## trigonal Ti4Al3N7 (space group P3m1, #156)
PBEsol results
ωln: 26.7 meV
London penetration depth λL in the clean limit: 86 nm
superconducting coherence length in the clean limit: 28 nm
superconducting gap anisotropy on the Fermi surface: 40 %
twice the first moment of the Eliashberg function α²F(ω): 970 meV²

## rhombohedral Lu6TeO12 (space group R-3, #148)
HSE06 results
enthalpy of formation: -3.19 eV atom⁻¹

## tetragonal Pt2BeS3 (space group I-4m2, #119), carriers: both
HSE06 with spin-orbit coupling where it matters, averaged at 300 K, over all directions results
average hole effective mass (HSE06): 1.01 m₀

## triclinic W4SnTi4Pb3O24 (space group P1, #1)
G0W0 with spin-orbit coupling results
calculated band gap: 3.25 eV

## hexagonal tungsten sulfoselenide (WSeS) (space group P-6m2, #187)
HSE06+D3 results
mean atomic volume: 18.0 Å^3/atom

## rhombohedral AlSiTe3 (space group R-3, #148)
rev-vdW-DF2 results
enthalpy of formation: -0.26 eV atom⁻¹

## cubic PtSiS (space group P213, #198)
HSE06 with spin-orbit coupling where it matters, at 300 K results
HSE06 electron DOS mass: 6.22 m₀

## tetragonal VTa2O6 (space group P42/mnm, #136), temperature: 300, grain: 50
Boltzmann equation in PET-OMat, on a structure that the potential relaxed and DFT didn't results
remark: without scattering by spins
mean lattice thermal conductivity κL at 300 K (BTE, machine learning potential): 7.92 W/(m·K)
κL along the highest-κL direction (BTE, MLIP, 300 K): 8.47 W/(m·K)
smallest eigenvalue of κ_lat (ML potential, phonon BTE, T = 300 K): 6.83 W/(m·K)
κL anisotropy (max/min) at 300 K from the phonon BTE with an ML potential: 1.24
average isotopically pure lattice thermal conductivity at 300 K (BTE, machine-learning potential): 7.92 W/(m·K)
phonon thermal conductivity along a at 300 K from the BTE with MLIP force constants: 8.47 W/(m·K)